compound	system	functional	remark	result
the reaction HCOOH* → HCOO* + H* on Rh(111) precovered with 1.3 acac per nm²	1.57 nm² cell, acac: acetylacetonate	r2SCAN+rVV10//rev-vdW-DF2	the same calculation in rev-vdW-DF2 missed its lab check on clean surfaces' barriers; the slab's lower magnetic state isn't used	E_TS − E_IS, with the adsorbed reactant as initial state 0.45 eV; E_a of the reverse step, with the products adsorbed apart as the reference 1.27 eV
reaction Ru(cymene)(tmm)* → Ru(cymene)* + tmm* on Ru(0001) precovered with 5.0 O per nm²	1.59 nm² cell, cymene: p-cymene, tmm: trimethylenemethane	r2SCAN+rVV10//rev-vdW-DF2	the same calculation in rev-vdW-DF2 missed its lab check on clean surfaces' barriers; the path may rise further; only an estimate, as no saddle converged	E_TS − E_IS, with the adsorbed reactant as initial state 1.45 eV